Simulation summary

Crystal	Space group	System	Theory	Remark	Result
gamma′-Co3Ti	-	uniaxial ε_[111] = +2.4%, ε_⊥ = 0	PBEsol+DMFT	-	largest long-lived d-shell local moment in the paramagnetic state 0.369 Bohr magnetons; max. instantaneous d moment 1.616 Bohr magnetons; m*/m_band 1.699
monoclinic Li2MoNa2O4	#12	-	PBEsol+DMFT	-	largest long-lived d-shell local moment in the paramagnetic state 1.788 Bohr magnetons; max. instantaneous d moment 2.146 Bohr magnetons
orthorhombic As2MnRhSr	#22	-	PBEsol+DMFT	-	largest long-lived d-shell local moment in the paramagnetic state 2.165 Bohr magnetons; max. instantaneous d moment 2.802 Bohr magnetons
IrPtCo6Si4	Pm	-1% biaxial strain in the (001) plane	PBEsol+DMFT	-	largest long-lived d-shell local moment in the paramagnetic state 0.349 Bohr magnetons; max. instantaneous d moment 1.412 Bohr magnetons; m*/m_band 1.525
cubic Co4CuTa	#216	+1.5% biaxial strain parallel to (001)	PBEsol+DMFT	-	largest long-lived d-shell local moment in the paramagnetic state 0.379 Bohr magnetons; max. instantaneous d moment 1.476 Bohr magnetons; m*/m_band 1.649
monoclinic Al2C3Ti2	#12	at the lattice parameters of Hf2Al2C3	PBEsol+DMFT	-	largest long-lived d-shell local moment in the paramagnetic state 0.102 Bohr magnetons; max. instantaneous d moment 1.513 Bohr magnetons; m*/m_band 1.105
MoRu4Cu	I422	-	PBEsol+DMFT	-	largest long-lived d-shell local moment in the paramagnetic state 0.197 Bohr magnetons; max. instantaneous d moment 1.759 Bohr magnetons; m*/m_band 1.254
cubic Br6CrCs2In	#225	-	PBEsol+DMFT	not the ground state	largest long-lived d-shell local moment in the paramagnetic state 3.313 Bohr magnetons; max. instantaneous d moment 3.482 Bohr magnetons
triclinic CrS4Zn2	#1	-	PBEsol+DMFT	not the ground state	largest long-lived d-shell local moment in the paramagnetic state 1.255 Bohr magnetons; max. instantaneous d moment 2.183 Bohr magnetons
trigonal SSe3TaV	#156	-	PBEsol+DMFT	-	largest long-lived d-shell local moment in the paramagnetic state 0.655 Bohr magnetons; max. instantaneous d moment 1.969 Bohr magnetons; m*/m_band 1.476
RbNaRuF6	P312	-	PBEsol+DMFT	-	largest long-lived d-shell local moment in the paramagnetic state 1.849 Bohr magnetons; max. instantaneous d moment 2.081 Bohr magnetons
Mn5HgS4Se2	P3m1	-	PBEsol+DMFT	-	largest long-lived d-shell local moment in the paramagnetic state 4.821 Bohr magnetons; max. instantaneous d moment 4.840 Bohr magnetons
Mn4Fe2GeSi	P-4m2	-2.4% biaxial strain in the (001) plane	PBEsol+DMFT	-	largest long-lived d-shell local moment in the paramagnetic state 2.395 Bohr magnetons; max. instantaneous d moment 2.813 Bohr magnetons
FeIr4AgGa2	P4/mmm	-	PBEsol+DMFT	-	largest long-lived d-shell local moment in the paramagnetic state 2.827 Bohr magnetons; max. instantaneous d moment 2.993 Bohr magnetons
Zr3PtPdNiAl3	P-6	-	PBEsol+DMFT	-	largest long-lived d-shell local moment in the paramagnetic state 0.023 Bohr magnetons; max. instantaneous d moment 0.988 Bohr magnetons; m*/m_band 1.028
Ba2MnGa2O6	R-3m	-	PBEsol+DMFT	-	largest long-lived d-shell local moment in the paramagnetic state 3.140 Bohr magnetons; max. instantaneous d moment 3.331 Bohr magnetons